Simulation summary

amorphous HfO2 with 6.7 OH per nm², reaction O-[C3H9Si]* + Hf(NO3)4 → O-Hf(NO3)3* + [C3H9Si]NO3 at a full inhibitor layer of (dimethylamino)trimethylsilane (bound by SiMe3(NMe2) + H* → SiC3H9* + C2H7N; 2.5 per nm²), 1.19 nm² cell, gas at 10 Pa | transition-state theory on rev-vdW-DF2//r2SCAN+rVV10 (remark: not checked against measurements; one patch of a glass that a learned potential made; with estimated vibrations) | log10 of the surface reaction rate constant relative to the adsorbed state, k in s⁻¹, T = 250 °C -9.1